Calculated properties

formula & symmetry & case & theory & electron work function [eV] \\
\hline
(010) TaWMo surface & Fmm2 & 9.2 Å film & DFT-PBE & 4.64 \\